r²SCAN predicts that an O atom (bonded to 1 In and 2 Zn; 3.85 Å from the defect) at an O vacancy holding one H (charge +1; as H on metal; the missing O was bonded to 1 In and 2 Zn; nearest metals Zn at 1.7 Å, Zn at 1.9 Å, In at 2.2 Å, Zn at 3.3 Å and Zn at 3.5 Å) in amorphous In-Zn-O with In:Zn = 1:1 (remark: such values missed their lab check; a learned potential made the glass) has a quadrupole coupling C_Q of ¹⁷O of 5.24 MHz and a field-gradient asymmetry η of 0.66. rev-vdW-DF2//r²SCAN+rVV10 predicts that the reaction O-Ru(C5H5)* + O3 → O-Ru(C5H5O3)* (oxidant's insertion; following O-H* + RuCp2 → O-Ru(C5H5)* + CpH; the grafted Ru is bonded to one O and one OH of the surface) on α-cristobalite SiO2(101) with 4.9 single silanols per nm² (1.63 nm² cell) (remark: not checked against measurements; a barrierless path may exist; a spin crossing wasn't calculated; its electronic state is in doubt; one determinant describes ozone poorly) has a transition-state energy (relative to the separated reactants) of -0.13 eV and a reverse barrier of 0.72 eV. r²SCAN predicts that V_O near the SiO2/polar-face 4H-SiC interface (model 3) (0.7 Å into the amorphous SiO2 from interface 1, the Si face, (0001), of 4H-SiC against SiO2, total charge 0, reaction: among the atoms of Si-Si + H2, a step that breaks H-H and forms Si-H and Si-H) (remark: one path at one site in one model; a more direct path may be much lower; only H's modes are counted; not checked against measurements) has a zero-point correction to the forward barrier (with hydrogen) of 0.048 eV, a zero-point correction to the forward barrier (with deuterium) of 0.034 eV, a zero-point correction to the reverse barrier (with hydrogen) of -0.105 eV, a zero-point correction to the reverse barrier (with deuterium) of -0.075 eV, a zero-point correction to the reaction energy (with hydrogen) of 0.153 eV and a zero-point correction to the reaction energy (with deuterium) of 0.108 eV. harmonic transition-state theory on r²SCAN+rVV10//rev-vdW-DF2 predicts that the reaction H2O* + O* → 2 OH* on Al/Co-terminated CoAl(110) precovered with 6.6 AlCl per nm² (0.91 nm² cell) (remark: the same calculation in rev-vdW-DF2 missed its lab check on clean surfaces' barriers; an adsorbed state may be short-lived; the slab's lower magnetic state isn't used) has a log10 of the forward rate constant in s⁻¹ (200 °C, per site at unit coverages) of 9.3, a log10 of the forward rate constant in s⁻¹ (300 °C, per site at unit coverages) of 9.8 and a log10 of the forward rate constant in s⁻¹ (400 °C, per site at unit coverages) of 10.1.